Task: estimate the r2SCAN meta-GGA result for LaCe3Ac2N6 (C2/m).
Answer: theoretical VBM–CBM gap 0.00 eV

Q: What does r2SCAN+rVV10 give for CH3Cl3Te (P21/c)?
A: The theoretical VBM–CBM gap is 3.31 eV.

Task: estimate the r2SCAN meta-GGA result for Mg2CuGa8 (P4/mmm).
Answer: theoretical VBM–CBM gap 0.00 eV

Task: estimate the r2SCAN meta-GGA result for AgAu3 (Cmmm).
Answer: theoretical VBM–CBM gap 0.00 eV

Q: What does HSE06 hybrid DFT give for Ba6SbS2Br3 (C2/m)?
A: The theoretical VBM–CBM gap is 0.00 eV.

Q: What does HSE06 hybrid DFT give for Rb$_2$KMgF$_6$ (I4/m, tetragonal)?
A: The theoretical VBM–CBM gap is 0.38 eV.

Q: What does HSE06 hybrid DFT give for Cs$_2$AgAmBr$_6$ (Fm-3m, cubic)?
A: The theoretical VBM–CBM gap is 1.98 eV.

Task: estimate the r2SCAN meta-GGA result for Y$_2$AgZn$_3$Al$_4$ (P-4m2, tetragonal).
Answer: theoretical VBM–CBM gap 0.00 eV

Q: What does HSE06 hybrid DFT give for Rb$_2$PbF$_6$ (P-3m1, trigonal)?
A: The theoretical VBM–CBM gap is 5.65 eV.

Q: What does HSE06 hybrid DFT give for Pm$_6$IrO$_{12}$ (R-3, rhombohedral) (remark: 4f levels left out)?
A: The theoretical VBM–CBM gap is 2.14 eV.

Task: estimate the HSE06 hybrid DFT result for Ni8Rh2Zn (C2/m).
Answer: theoretical VBM–CBM gap 0.00 eV

Q: What does HSE06 hybrid DFT give for Li$_4$OsTcO$_6$ (C2, monoclinic)?
A: The theoretical VBM–CBM gap is 1.90 eV.

Task: estimate the HSE06 hybrid DFT result for KAg$_2$Cl$_3$ (Cmcm, orthorhombic).
Answer: theoretical VBM–CBM gap 3.32 eV

Q: What does r2SCAN+rVV10 give for (H$_3$O)TcO$_4$ (P1, triclinic)?
A: The theoretical VBM–CBM gap is 3.59 eV.

Q: What does r2SCAN meta-GGA give for RuIr$_8$ (I4/mmm, tetragonal)?
A: The theoretical VBM–CBM gap is 0.00 eV.

Q: What does HSE06 hybrid DFT give for Cs$_2$NaLi$_3$As$_2$ (Pm, monoclinic)?
A: The theoretical VBM–CBM gap is 1.21 eV.

Task: estimate the r2SCAN meta-GGA result for Sr6NiCu (P-31c).
Answer: theoretical VBM–CBM gap 0.00 eV

Task: estimate the HSE06 hybrid DFT result for AcHICl (R3m, rhombohedral).
Answer: theoretical VBM–CBM gap 4.87 eV

Task: estimate the HSE06 hybrid DFT result for YAg$_3$S$_3$ (R-3, rhombohedral).
Answer: theoretical VBM–CBM gap 2.25 eV

Q: What does r2SCAN meta-GGA give for Ac2CdRuO6 (P21/c)?
A: The theoretical VBM–CBM gap is 0.39 eV.

Task: estimate the HSE06 hybrid DFT result for LaMn$_4$S$_8$ (R-3m, rhombohedral).
Answer: theoretical VBM–CBM gap 0.00 eV

Task: estimate the HSE06 hybrid DFT result for KAl$_5$S$_8$ (C2/m, monoclinic).
Answer: theoretical VBM–CBM gap 3.22 eV

Q: What does HSE06 hybrid DFT give for Li$_2$Ni$_3$AsO$_8$ (R-3, rhombohedral)?
A: The theoretical VBM–CBM gap is 2.34 eV.

Q: What does HSE06 hybrid DFT give for Ag$_2$PbPdCl$_8$ (P2/m, monoclinic)?
A: The theoretical VBM–CBM gap is 0.38 eV.